TaNb₅S₆ (tantalum niobium sulfide) (P3̄1m, trigonal) / DFT (PBEsol) (remark: without LO-TO splitting) / maximum zone-center phonon frequency (no LO-TO splitting): 396 1/cm
CaYZn₄ intermetallic (Immm, orthorhombic) / HSE06 hybrid DFT / lowest optical phonon frequency at Γ (imaginary shown as negative): -41.24 1/cm